Simulation summary

* Cu2CdSnS4 (copper cadmium tin sulfide) in Pmn21, zinc substitutional on cadmium (Zn(Cd)), 1 of 4 replaced: PBEsol substitution energy -0.29 eV